Calculated properties

Task: estimate the DFT-r2SCAN result for a Ga atom (bonded to 4 O; 3.69 Å from the defect) at an O vacancy holding one H (charge -1; as H on metal; the missing O was bonded to 1 In, 2 Ga and 1 Zn; nearest metals Zn at 1.6 Å, Ga at 2.0 Å, Ga at 2.1 Å, In at 2.5 Å and Ga at 2.9 Å) in amorphous In-Ga-Zn oxide (In:Ga:Zn = 2:3:1) (remark: such values missed their lab check; a learned potential made the glass; it may ionize in a larger cell; metals trap two of the electrons, and in HSE06 such forms are almost never as stable as charge +1).
Answer: quadrupole coupling C_Q of ⁷¹Ga -17.1 MHz and field-gradient asymmetry η 0.84

Task: estimate the DFT-r2SCAN result for a Zn_Y center in cubic yttrium(III) oxide (Y site surrounded by 6 O atoms averaging 2.28 Å away, m_tot(q = 0) = 1 μB, m_tot(q = -1) = 0 μB) (remark: the same atoms are lower as another defect; this method missed its lab check).
Answer: transition level above valence band (0/-1) 0.44 eV and transition level below conduction band (0/-1) 4.23 eV

Q: What does LAK on r2SCAN geometries give for a Ga atom (bonded to 4 O at 1.82 to 1.96 Å) in amorphous gallium-zinc oxide (5:1 Ga:Zn) (pristine structure from quench run 6) (remark: such values missed their lab check; a learned potential made the glass)?
A: The quadrupole coupling C_Q of ⁷¹Ga is -33.0 MHz.

Task: estimate the DFT-r2SCAN result for the C_Si-N_C complex in 4H-carborundum (space group P63mc, no. 186) (4H structure, charge state -1, at the silicon site coordinated by 4 C at 1.88 to 1.89 Å and the carbon site coordinated by 4 Si at 1.88 to 1.90 Å) (remark: such values missed their lab check; the frozen core may make Si's shifts 10 to 20% too large).
Answer: initial-state Si 2p binding-energy shift from the perfect crystal (mean over 3 atoms 2.5 Å from the defect's centre) -0.10 eV and initial-state Si 2p binding-energy shift from the perfect crystal (mean over 3 atoms 3.6 Å from the defect's centre) -0.58 eV

Q: What does DFT-r2SCAN give for an In atom (neighbours O at 2.06, 2.08, 2.09, 2.17 and 2.28 Å; nearest metal Zn at 3.12 Å; 6.07 Å from the defect) at an O vacancy holding one H (charge 0; as H on metal; the missing O was bonded to 2 In and 1 Ga; nearest metals Ga at 1.9 Å, In at 2.3 Å, In at 2.4 Å, In at 2.9 Å and Ga at 3.2 Å) in low-density amorphous InGaZnO4 (5.24 g/cm³) (remark: a learned potential made the glass; this form is never the stable one in HSE06)?
A: The net s spin on the atom (in its PAW sphere) is 0.004 electrons, the net p spin on the atom (in its PAW sphere) is 0.001 electrons and the net d spin on the atom (in its PAW sphere) is 0.000 electrons.

Task: estimate the r2SCAN on HSE06 geometries result for the Ga_Si-Cu_i complex in alpha-quartz silicon dioxide (space group P3221, no. 154) (charge +1, spin 1/2, about C1 symmetry, nucleus: O with 2 Si at 1.63 to 1.64 Å, 2.67 Å from the atom with the most spin).
Answer: quadrupole coupling eQVzz/h of ¹⁷O -4.73 MHz and net spin on the atom (in its Voronoi cell) 0.016 electrons

Q: What does PBE0-D3(BJ) on r2SCAN+rVV10 geometries give for the reaction Si-O + H2S → Si-SH + H-O of one molecule with one Si-O bond in organosilicate glass (SiCOH) in porous form (methyl:Si = 2:3, cell formula Si27C18O45H54) (averaged over 3 representative bonds) (remark: the same calculation in r2SCAN+rVV10 missed its lab check on reaction energies; the glass is a bond-switching model)?
A: The reaction energy (from the free gas and the empty glass, negative if favourable) is 0.78 eV.

Q: What does rev-vdW-DF2 give for CH2OH surface species on a Ni2Al3(10-11) slab with aluminum termination?
A: The net Bader charge on the adsorbate is -0.87 e, the work function change on adsorption (one adsorbate per 1.21 nm²) is -0.44 eV and the highest harmonic wavenumber of the adsorbate is 3603 cm-1.

Q: What does PBEsol ΔSCF on r2SCAN+rVV10 geometries give for a surface F atom (bonded to Hf; 0.5 Å below the adsorbate-free surface's top heavy atom) beside intact adsorbed H2S on monoclinic HfO2(-111) fluorinated to 18.3 F atoms/nm² (adsorbed at a surface density of 0.76 × 10¹⁴ per cm²) (remark: its lab check passed, but had no case like this; the surface is metastable, as it has a lower form; a bond of the surface opens)?
A: The core-level F 1s binding energy (from the vacuum level of the adsorbate-free surface, calibrated to one measured line) is 691.07 eV.

Q: What does DFT-HSE06 give for an Ir_Si center in elemental silicon-I (spin state with total moment 1 μB for defect charge 0 and 0 μB for defect charge -1) (remark: such energies were too low in their lab check)?
A: The vertical photoionization energy (electron release from charge -1) is 0.35 eV, the vertical emission energy if radiative (hole capture at charge -1) is 0.79 eV and the vertical photoionization energy (hole release from charge 0) is 1.10 eV.

Task: estimate the HSE06 ΔSCF on r2SCAN+rVV10 geometries result for a surface O atom (bonded to 2 Al, and to V of the adsorbate; accepting an H bond from O; 0.1 Å above the adsorbate-free surface's top heavy atom) beside the adsorbed product of the step O-H* + VO(OiPr)3 → O-VO(OiPr)2* + iPrOH on hydroxylated α-Al2O3(0001), with 15.3 bridging OH per nm² (coverage 0.73 per nm²) (remark: its lab check passed, but had no case like this; the product may have lower forms).
Answer: core-level O 1s binding energy (from the vacuum level of the adsorbate-free surface, calibrated to one measured line) 534.80 eV and core-level O 1s binding-energy shift (relative to the substrate's own line) 0.64 eV

Q: What does DFT-r2SCAN give for Al,Ta co-doped antipolar orthorhombic Pbca HfO2 with 6.25% Al and 6.25% Ta on the cation sites (coherent with the (001) plane of the polar phase at -2% biaxial strain, in its own most stable orientation, one SQS supercell (Hf28Al2Ta2O64)) (remark: not checked against measurements)?
A: The shortest edge of the pseudocubic cell is 4.891 Å, the middle edge of the pseudocubic cell is 5.151 Å and the longest edge of the pseudocubic cell is 5.200 Å.